Simulation summary

With r2SCAN, we obtain for BaF2 (space group Fm-3m, cubic) (CaF2-type, under pure shear stress on (001) along [110]) an effective elastic constant of the slowest sound wave at shear strain γ = 14% of 18.3 GPa and an effective elastic constant of the slowest sound wave at shear strain γ = 21% of 10.5 GPa. Calculations on Ru (space group Fm-3m, cubic) ([111] tensile test under a steady hydrostatic tensile preload of 2 GPa, otherwise free to deform, stress and strain zeroed after preloading) with r2SCAN yield a smallest Christoffel matrix eigenvalue ρv² over all directions at 2.5% tensile strain of 112.6 GPa.